First-principles data

Crystal & Space group & Functional & Resistivity × MFP, worst axis [×10⁻¹⁶ Ω m²] \\
\hline
SrPdGa4 & Pmma & r²SCAN & 21.5 \\